{"formula": "BaVN3", "sg": "Cmcm", "case": "at 16 GPa", "xc": "PBEsol+DMFT", "largest lasting moment of a d shell in the paramagnet [μB]": 0.071, "largest instantaneous moment of a d shell [μB]": 1.625}
{"formula": "VAu5", "sg": "Amm2, No. 38", "xc": "PBEsol+DMFT", "largest lasting moment of a d shell in the paramagnet [μB]": 2.813, "largest instantaneous moment of a d shell [μB]": 3.134}
{"formula": "W4V2CN", "sg": "P-3m1, No. 164", "xc": "PBEsol+DMFT", "largest lasting moment of a d shell in the paramagnet [μB]": 0.393, "largest instantaneous moment of a d shell [μB]": 1.926, "mass enhancement of the quasiparticles": 1.282}
{"formula": "HfRh3", "sg": "R-3m, No. 166", "xc": "PBEsol+DMFT", "largest lasting moment of a d shell in the paramagnet [μB]": 0.070, "largest instantaneous moment of a d shell [μB]": 1.250, "mass enhancement of the quasiparticles": 1.121}
{"formula": "FeMn4Ni4", "sg": "I4/mmm, No. 139", "xc": "PBEsol+DMFT", "remark": "not the ground state", "largest lasting moment of a d shell in the paramagnet [μB]": 1.146, "largest instantaneous moment of a d shell [μB]": 2.271, "mass enhancement of the quasiparticles": 2.159}
{"formula": "LaScRh", "sg": "P4/nmm, No. 129", "xc": "PBEsol+DMFT", "largest lasting moment of a d shell in the paramagnet [μB]": 0.024, "largest instantaneous moment of a d shell [μB]": 1.188, "mass enhancement of the quasiparticles": 1.014}
{"formula": "MnRh2Al3", "sg": "P4/mmm, No. 123", "xc": "PBEsol+DMFT", "largest lasting moment of a d shell in the paramagnet [μB]": 2.420, "largest instantaneous moment of a d shell [μB]": 2.873}
{"formula": "Mo6Sn2O", "sg": "Fm-3m", "xc": "PBEsol+DMFT", "largest lasting moment of a d shell in the paramagnet [μB]": 0.136, "largest instantaneous moment of a d shell [μB]": 1.721, "mass enhancement of the quasiparticles": 1.152}
{"formula": "SrMnCoAs2", "sg": "F222", "xc": "PBEsol+DMFT", "largest lasting moment of a d shell in the paramagnet [μB]": 1.370, "largest instantaneous moment of a d shell [μB]": 2.400, "mass enhancement of the quasiparticles": 2.201}
{"formula": "ordered Mg0.5Zn1.5Ni", "sg": "P6/mmm, No. 191", "case": "on the lattice of MgPd2Zn3", "xc": "PBEsol+DMFT", "largest lasting moment of a d shell in the paramagnet [μB]": 0.069, "largest instantaneous moment of a d shell [μB]": 0.918, "mass enhancement of the quasiparticles": 1.260}
{"formula": "Ru5Ga", "sg": "Cmmm, No. 65", "xc": "PBEsol+DMFT", "largest lasting moment of a d shell in the paramagnet [μB]": 0.299, "largest instantaneous moment of a d shell [μB]": 1.583, "mass enhancement of the quasiparticles": 1.256}
{"formula": "VHf2S2Se4", "sg": "C2", "case": "on the lattice of SnHf2S2Se4", "xc": "PBEsol+DMFT", "largest lasting moment of a d shell in the paramagnet [μB]": 1.268, "largest instantaneous moment of a d shell [μB]": 2.023, "mass enhancement of the quasiparticles": 2.187}